{"formula": "YZrSb2", "sg": "R-3m, #166", "xc": "r2SCAN+rVV10", "permittivity at 633 nm (ε1)": 6.8, "permittivity at 633 nm (ε2)": 12}